Simulation summary

GGA-PBEsol gives gamma-MgH$_2$ in Pbcn ((001)-plane biaxial strain: +2%) a mean electron mass of 0.41 m_e.
PBE+D3(BJ) gives Al$_8$Te$_2$Se$_3$S$_3$ in P3m1 a mean electron mass of 0.62 m_e.
GGA-PBE predicts that SnSi7 in P-43m (remark: doubtful: the gap is so narrow that the bands may be inverted) has a mean electron mass of 0.24 m_e.
r²SCAN gives GeC$_2$O$_6$ in C222 a mean electron mass of 0.69 m_e.
GGA-PBE predicts that Hf2ZrTiO8 in Cmm2 (remark: doubtful) has a mean electron mass of 1.48 m_e.
mBJ predicts that CuPt-type InGaP$_2$ has a mean electron mass of 0.14 m_e. Measurements on InGaP2 (partially ordered, R3m) find an electron mass of 0.08 m_e (film, from linear shift of interface free-electron to acceptor line in GaAs/InGaP2 heterostructure, magneto-photoluminescence).
GGA-PBEsol predicts that InGaN$_2$ in Cm has a mean electron mass of 0.06 m_e.
r²SCAN predicts that AlB3N4 in Imm2 has a mean electron mass of 0.72 m_e.
GGA-PBEsol predicts that Sn$_2$SiGeO$_8$ in Imm2 has a mean electron mass of 0.24 m_e.
PBE+U gives Pb$_3$ZrTi$_2$O$_9$ in P4mm a mean electron mass of 1.05 m_e.
RPBE predicts that a sheet of CdF2 (+0.8% uniaxial strain along a shortest lattice vector) has a mean electron mass of 0.58 m_e.
GGA-PBE predicts that Sr$_2$OCl$_2$ in Cmmm (at a pressure of 3 GPa) has a mean electron mass of 0.63 m_e.
GGA-PBEsol predicts that KScHf$_2$O$_6$ in P4/mmm (remark: doubtful) has a mean electron mass of 0.86 m_e.
r2SCAN+D3(BJ) predicts that paraelectric SbSI in Pnma (+1.2% [010] uniaxial strain) (remark: doubtful: the result may have an error that comes from the set-up or the analysis) has a mean electron mass of 0.37 m_e.
GGA-PBEsol gives LiO4Cl in Cmcm a mean electron mass of 0.82 m_e.
GGA-PBE gives HfZr3O8 in Amm2 (-1% biaxial strain in the (010) plane) a mean electron mass of 0.79 m_e.